Simulation summary

According to r²SCAN with HSE06 band edges, an O vacancy defect ($\mathrm{Vac_{O}}$) in SnZn$_{2}$O$_{4}$ (Cmmm) (Wyckoff position 4j (0, 0.28, 0.5)) (remark: further charges may be stable) has a FWHM at 300 K of the luminescence from hole capture by a centre of charge 0 of 0.52 eV.
At the r²SCAN with HSE06 band edges level, a N-for-O substitution ($\mathrm{N_{O}}$) in cubic MgO$_{2}$ shows a photoluminescence linewidth at 300 K for recombination of a conduction-band electron with the defect in charge state 0 of 0.97 eV.
According to r²SCAN with HSE06 band edges, Li in an interstitial position ($\mathrm{Li_{i}}$) in low-temperature monoclinic BiPO$_{4}$ (remark: further charges may be stable) has a FWHM at 300 K of the luminescence from hole capture by a centre of charge 0 of 0.73 eV.
At the r²SCAN with HSE06 band edges level, H in an interstitial position ($\mathrm{H_{i}}$) in columbite Nb$_{2}$MgO$_{6}$ shows a FWHM at 300 K of the luminescence from hole capture by a centre of charge 0 of 0.58 eV.
At the r²SCAN with HSE06 band edges level, O on As's site in BeZnGe2As4 (I-4) shows a photoluminescence linewidth at 300 K for recombination of a conduction-band electron with the defect in charge state 0 of 0.37 eV.
At the r²SCAN with HSE06 band edges level, a Be-for-B substitution ($\mathrm{Be_{B}}$) in Na$_{3}$BP$_{2}$ (P2$_{1}$/c) (remark: further charges may be stable) shows a photoluminescence linewidth at 300 K for recombination of a conduction-band electron with the defect in charge state 0 of 0.35 eV.
According to r²SCAN with HSE06 band edges, an O-for-N substitution ($\mathrm{O_{N}}$) in Be$_{2}$PN$_{3}$ (Cmc2$_{1}$) (at (0.16, 0.17, 0.38) on the 8b Wyckoff position) (remark: further charges may be stable) has a FWHM at 300 K of the luminescence from hole capture by a centre of charge -1 of 0.84 eV.
According to r²SCAN with HSE06 band edges, N vacancy in Mg2InPN4 (Pmn21) (site 4b at 0.21 0.82 0.1) has a FWHM at 300 K of the luminescence from hole capture by a centre of charge 0 of 0.49 eV.
At the r²SCAN with HSE06 band edges level, Li on Cd's site in Na3Cd2AsO6 (C2/m) (remark: further charges may be stable) shows a photoluminescence linewidth at 300 K for recombination of a conduction-band electron with the defect in charge state 0 of 0.63 eV.
At the r²SCAN+rVV10 with HSE06 band edges level, a Po interstitial ($\mathrm{Po_{i}}$) in GaPoBr (P2$_{1}$/c) (remark: further charges may be stable) shows a photoluminescence linewidth at 300 K for recombination of a conduction-band electron with the defect in charge state +2 of 0.36 eV.
At the r²SCAN with HSE06 band edges level, Mn on Si's site in BaSi6ON8 (Imm2) (site 8e at 0.2 0.34 0.97) shows a FWHM at 300 K of the luminescence from hole capture by a centre of charge -2 of 0.67 eV.
At the DD-RSH-CAM level, Co in an interstitial position ($\mathrm{Co_{i}}$) in AlN (remark: further charges may be stable) shows a photoluminescence linewidth at 300 K for recombination of a conduction-band electron with the defect in charge state +2 of 0.65 eV.
At the r²SCAN with HSE06 band edges level, a Li-for-Mg substitution ($\mathrm{Li_{Mg}}$) in calcite-type MgCO$_{3}$ (remark: further charges may be stable) shows a photoluminescence linewidth at 300 K for recombination of a conduction-band electron with the defect in charge state 0 of 0.90 eV.
At the r²SCAN with HSE06 band edges level, a Zr vacancy defect ($\mathrm{Vac_{Zr}}$) in ZrOS (P2$_{1}$3) shows a photoluminescence linewidth at 300 K for recombination of a conduction-band electron with the defect in charge state -3 of 0.45 eV.
At the r²SCAN with HSE06 band edges level, a P-for-Si substitution ($\mathrm{P_{Si}}$) in MgCu$_{2}$SiSe$_{3}$S (Cm) shows a FWHM at 300 K of the luminescence from hole capture by a centre of charge 0 of 0.29 eV.
According to r²SCAN with HSE06 band edges, Co on Al's site in Ca3AlP3 (Pnma) has a photoluminescence linewidth at 300 K for recombination of a conduction-band electron with the defect in charge state 0 of 0.31 eV.